Computed values

Formula, Space group, Method, Result
BaCaBiTaO6, Cm, GW (G₀W₀@HSE06), theoretical minimum direct energy gap 4.256 eV
Ta4Pt, R-3m, r²SCAN, DOS near EF (about ±0.2 eV) 0.964 states/eV per atom